At the DFT-LDA level, a two-dimensional (2D) nanosheet of WCrO6 in No. 85 (1 monolayer) shows a cleavage energy of 0.62 J/m2.

According to PBE+D3(BJ), a sheet of In3GaS4 in Cm (2 layers) has a cleavage energy of 0.30 J/m2.